At the GGA-PBE level, Zn2Sn2P3As (C2) (+1% biaxial strain in the (010) plane) shows a cell volume per atom of 24 Å^3/atom.
At the GGA-PBEsol level, VTaN2 (P-6m2) (-2% equibiaxial strain in (0001)) shows a cell volume per atom of 9 Å^3/atom.
According to LDA, CdBe5O6 (Cm) has an average Cd-site bond length (4 nearest neighbors) of 2.179 angstrom.
According to PET-OMAD-S (machine-learned potential), YLuO3 (P6_3/mmc) has a cell volume per atom of 15 Å^3/atom.
At the TPSS level, ZnCs4Cl6 (Im-3m) shows an average electron effective mass of 0.52 mₑ.
According to GGA-PBEsol, NbP (P6_3/mmc) has an average DOS within approximately ±0.2 eV of the Fermi level of 0.414 states/eV per atom, a Hill shear modulus of 115.5 GPa, an E_Hill of 290.2 GPa, a C11 of 261.5 GPa, a C12 of 134.3 GPa and a C13 of 161.2 GPa.
At the GGA-PBEsol level, FeB-type ZrSi shows an average DOS within approximately ±0.2 eV of the Fermi level of 0.265 states/eV per atom, a Hill shear modulus of 100.0 GPa and an E_Hill of 246.1 GPa.
At the r²SCAN level, CdTe shows a directional harmonic mean hole mass ⟨1/mh*⟩⁻¹ of 0.206 mₑ, a Hill shear modulus of 14.03 GPa, an E_Hill of 37.73 GPa, a C11 of 51.71 GPa and a C12 of 35.04 GPa. Experimentally, CdTe (F-43m) has a hole mass of 0.72 m_e, a shear modulus of 14.2 GPa, a Young's modulus of 37 GPa (zincblende), a C11 of 53.5 GPa (300 K) and a C12 of 36.8 GPa (298 K).
According to MACE-MPA-0 (machine-learned potential), Co2NiSn (F-43m) (remark: without LO-TO splitting) has a highest Γ-point phonon frequency of 202 cm⁻¹.
At the WC level, Ba2As2O5 (P2_1/c) shows an average electron effective mass of 1.01 mₑ.
According to PW91, RuIr (P4/mmm) has an average DOS within approximately ±0.4 eV of the Fermi level of 0.966 states/eV per atom.
At the GGA-PBEsol level, a nanosheet of TaS2 (both in-plane lattice constants changed by +2%) shows a lowest q = 0 optical phonon frequency ν_opt (minus sign if imaginary) of 214.9 cm⁻¹.
At the SevenNet-0 (machine-learned potential) level, Ag2CoSn (Fm-3m) shows a C11 of 69.23 GPa, a C12 of 108.3 GPa and a C44 of 12.14 GPa.
According to GGA-PBEsol, ordered Ge0.75Sn0.25 (P2_1/m) (+0.8% equibiaxial strain in (001)) has an average DOS within approximately ±0.2 eV of the Fermi level of 0.140 states/eV per atom, a strain energy Es of 1.053 meV/atom and an average of the two in-plane principal stresses (tension taken as positive) of 0.899 GPa.
At the GGA-PBE level, Ga3AlP2As2 (Cm) (-0.75% uniaxial strain along [001]) (remark: doubtful) shows a static dielectric constant of 14.
According to EAM (force field), NiPd3Co4 (Amm2) has a Hill shear modulus of 52.61 GPa and an E_Hill of 143.5 GPa.
At the LDA level, BiFeSrBaO6 (F-43m) (+2.4% equibiaxial strain in (001)) (remark: not the ground state) shows a maximum local spin moment of 2.496 μB.
At the PET-OMat-S (machine-learned potential) level, Al2Mo3Ti3C4 (P3m1) shows an enthalpy of formation of -0.5 eV/atom.
According to MACE-MPA-0 (machine-learned potential), AlGaAsSb (P3m1) has a Hill shear modulus of 27.79 GPa, an E_Hill of 72.04 GPa, a C11 of 94.75 GPa, a C12 of 41.79 GPa, a C13 of 34.53 GPa and a C33 of 120.1 GPa.
According to GGA-PBEsol, AlIn5SbPAs4 (Pm) has an enthalpy of formation of -0.2 eV/atom.
According to mBJ, CaRb2H4 (I4/mmm) (-3% equibiaxial strain in (110)) has a directional harmonic mean hole mass ⟨1/mh*⟩⁻¹ of 2.761 mₑ.
According to MACE-MPA-0 (machine-learned potential), calcite-type VBO3 (-1% equibiaxial strain in (0001)) has a strain energy Es of 2.531 meV/atom and an average of the two in-plane principal stresses (tension taken as positive) of -4.362 GPa.
At the GGA-PBEsol level, TiZrBa2O6 (P4/mmm) shows an average electron effective mass of 0.59 mₑ.
At the GGA-PBEsol level, MgHgS2 (R3m) (-1.5% biaxial strain in the (0001) plane) shows a lowest q = 0 optical phonon frequency ν_opt (minus sign if imaginary) of 41.60 cm⁻¹.
At the GGA-PBE level, NiSc2Se4 (Fd-3m) (remark: not the ground state) shows a net spin moment of 0.2 μB per atom.
According to SevenNet-0 (machine-learned potential), PtIrMoW (Pmm2) has a cell volume per atom of 15 Å^3/atom.
At the PET-MAD-S 1.6+D3(BJ) (machine-learned potential) level, ordered Ga0.5Al0.5P (P3m1) (in the GaAlAs2 lattice) shows a lowest q = 0 optical phonon frequency ν_opt (minus sign if imaginary) of 103.0 cm⁻¹.
At the GGA-PBE level, PtNiCo4Ru2 (P2/m) (-3% equibiaxial strain in (010)) (remark: doubtful) shows a strain energy Es of 28.71 meV/atom.
According to PET-OMAD-S (machine-learned potential), tetragonal TiBaO3 (+2.4% equibiaxial strain in (100)) has a strain energy Es of 8.875 meV/atom and an average of the two in-plane principal stresses (tension taken as positive) of 4.386 GPa.
According to GGA-PBE, BeSc2P2S (P-6m2) has a theoretical smallest direct gap of 1.128 eV.
At the GGA-PBEsol level, Pb5S2Se2Te (I-4m2) (remark: doubtful: the cell's symmetry or starting geometry may have kept it from a lower structure) shows a cell volume per atom of 39 Å^3/atom.
According to SevenNet-l3i5 (machine-learned potential), Mo3Fe5 (Im-3m) (+3.6% equibiaxial strain in (111)) has a strain energy Es of 39.64 meV/atom and an average of the two in-plane principal stresses (tension taken as positive) of 13.02 GPa.